Calculations on cadmium replacing silver (site 1 of 3) in Ag<sub>5</sub>Cu<sub>4</sub> (R3) (substituted fraction x = 1/20) with DFT-PBEsol yield a density of states within about 0.4 eV of the Fermi energy of 0.283 states/eV per atom.
With DFT-r2SCAN, we obtain for mercury replacing silver in AgCa<sub>2</sub>Mg<sub>3</sub> (P6<sub>3</sub>/mmc) (substituted fraction x = 1/6) a density of states within about 0.4 eV of the Fermi energy of 0.576 states/eV per atom.
Calculations on platinum replacing nickel in ε-NNi<sub>3</sub> (substituted fraction x = 1/18) with r2SCAN+rVV10 yield a density of states within about 0.4 eV of the Fermi energy of 0.648 states/eV per atom.
With DFT-HSE06, we obtain for CoPd<sub>3</sub>Si<sub>4</sub> (Pm) a density of states within about 0.4 eV of the Fermi energy of 0.204 states/eV per atom.
With r2SCAN+rVV10, we obtain for silicon replacing gallium in GaNY<sub>3</sub> (R-3m) (substituted fraction x = 1/7) a density of states within about 0.4 eV of the Fermi energy of 0.385 states/eV per atom.
Calculations on a neutral silicon antisite on the copper site in CuGeSiTi (P4/nmm) (periodic cell with 32 atoms) with DFT-PBEsol yield a density of states within about 0.4 eV of the Fermi energy of 0.308 states/eV per atom.
Calculations on Al<sub>3</sub>Co<sub>2</sub>Ni<sub>3</sub> (Amm2) with DFT-PBEsol yield a density of states within about 0.4 eV of the Fermi energy of 0.748 states/eV per atom, a spin polarization near E<sub>F</sub> of -33.77 %, a highest spin magnetic moment among all atomic sites of 0.756 μB, a MAE (positive for easy axis) of 0.012 meV per atom, a magneto-crystalline anisotropy energy (MAE) per volume (positive values favour an easy axis) of 0.167 MJ/m³ and an orbital moment of the most magnetic element of 0.047 μB.
With DFT-PBEsol, we obtain for a neutral C vacancy in Hf4SnC2As (P-6m2) (32-atom cell) a density of states within about 0.4 eV of the Fermi energy of 0.369 states/eV per atom.
With DFT-PBEsol, we obtain for a neutral manganese monovacancy in CoIr<sub>2</sub>Mn (P4/mmm) (periodic cell with 32 atoms) (remark: doubtful) a density of states within about 0.4 eV of the Fermi energy of 1.126 states/eV per atom, a spin polarization near E<sub>F</sub> of 37.03 %, a total spin moment per cell of 10.34 μB and a highest spin magnetic moment among all atomic sites of 2.401 μB.
With DFT-PBEsol, we obtain for a neutral Ga-on-Fe antisite in UFeGa5 (P4/mmm) (28-atom cell) (remark: doubtful: the run may have ended in a false, metastable or unconverged electronic or spin state) a density of states within about 0.4 eV of the Fermi energy of 1.009 states/eV per atom, a spin polarization near E<sub>F</sub> of 2.24 %, a total spin moment per cell of 0.218 μB and a highest spin magnetic moment among all atomic sites of 0.071 μB.
With HLE17, we obtain for a neutral silicon monovacancy in Lu<sub>5</sub>Si<sub>3</sub> (P6<sub>3</sub>/mcm) (periodic cell with 32 atoms) a density of states within about 0.4 eV of the Fermi energy of 0.532 states/eV per atom.
With DFT-r2SCAN, we obtain for CoNi<sub>9</sub>Pt<sub>2</sub> (P4/mmm) a density of states within about 0.4 eV of the Fermi energy of 1.080 states/eV per atom, a spin polarization near E<sub>F</sub> of -72.03 % and a highest spin magnetic moment among all atomic sites of 2.094 μB.